We ran r2SCAN+rVV10 on the band of the O-H stretch of hydrogen-bonded OH bonded to Si (one mode per cell) at the reacting site after the step O-H* + O-SiCl3* → (O)2SiCl2* + HCl (earlier: SiCl4 binds at O-H and loses Cl as HCl) on a-SiO₂ surface at a coverage of 4.1 OH/nm² (1.5 nm² surface cell) (remark: one small patch, and a learned potential made the glass; the product may have lower forms) and found that its mean internuclear distance r of the bonds taking part in the stretch is 0.966 Å, its Cartesian force constant of the bonded pair projected onto the bond axis is 46.7 eV/Å² and its H···O hydrogen-bond length is 1.87 Å. We ran rev-vdW-DF2 on the band of the Si-Si stretch of SiH3 bonded to Si (mixed with the motion of the slab's own bonds; 2 modes per cell) at the reacting site after the step Si2H6(g) → SiH3* + SiH3* (at the two atoms of one dimer (bare Si and bare Si)) on Si(001)-2×1 with adsorbed H on all spectator sites (2.4 nm² surface cell) (remark: the product may have lower forms) and found that its mean internuclear distance r of the bonds taking part in the stretch is 2.346 Å.